Simulation summary

With HSE06 + one-dimensional multiphonon theory, we obtain for the V(O)–H(i) pair in monoclinic hafnium oxide (P21/c, No. 14) (4-fold Hf-coordinated O site, mean distance 2.20 Å, total magnetic moment 1 μB for q = 0 and 0 μB for q = -1, metastable configuration for q = 0) (remark: one charge is never the lowest (negative U); one vibration describes it poorly; other routes probably dominate; such values missed their lab check badly, and real capture can be far faster) an electron trapping cross-section at 300 K, direct multiphonon mechanism, trap charge 0 before capture of 4e-18 cm², an electron trapping cross-section at 150 K, direct multiphonon mechanism, trap charge 0 before capture of 4.2e-18 cm², an electron trapping cross-section at 450 K, direct multiphonon mechanism, trap charge 0 before capture of 4.6e-18 cm², a Cn (300 K, direct multiphonon capture, defect charge q = 0 before capture) of 3.7e-11 cm³/s and a thermal activation energy of σn near 300 K, electron capture at q = 0 of 0.01 eV.

With HISS + one-dimensional multiphonon theory with HSE06 coupling, we obtain for the Sc(Si)–C(i) pair in 4H-silicon carbide (Si_k site, net magnetic moment 0 μB when the charge is +3 and 1 μB when it is +2) (remark: the same atoms are lower as another defect; one charge is never the lowest (negative U); an unsure charge correction; the repulsion is overstated; such values missed their lab check badly, and real capture can be far faster) a direct multiphonon-emission cross section for valence-band hole capture at 300 K, q = +2 of 2.7e-20 cm².

Calculations on As on N's site next to interstitial N in wurtzite GaN (P63mc) (net spin 0 μB at charge +1 and 1 μB at charge 0, in a metastable form at charge +1) with HISS + one-dimensional multiphonon theory with HSE06 coupling (remark: the pair isn't bound at some charges; other routes probably dominate; such values missed their lab check badly, and real capture can be far faster) yield a direct multiphonon-emission cross section for valence-band hole capture at 300 K, q = 0 of 6.5e-22 cm².

Calculations on S(O) in monoclinic gallium oxide (O site with 3 Ga ligands, mean bond length 1.91 Å, net spin moment 1 μB when the charge is +1 and 0 μB when it is 0) with HSE06 + one-dimensional multiphonon theory (remark: one charge is never the lowest (negative U); the host also self-traps holes; near or past the s-wave limit, so it only shows fast capture; such values missed their lab check badly, and real capture can be far faster) yield a direct multiphonon-emission cross section for valence-band hole capture at 300 K, q = 0 of 1.6e-14 cm², a direct multiphonon-emission cross section for valence-band hole capture at 150 K, q = 0 of 2.2e-14 cm², a direct multiphonon-emission cross section for valence-band hole capture at 450 K, q = 0 of 1.3e-14 cm², a direct multiphonon rate coefficient for hole capture at T = 300 K into the defect with initial charge q = 0 of 9.5e-08 cm³/s and an Ea(σp) near 300 K, q = 0 before capture of -0.01 eV.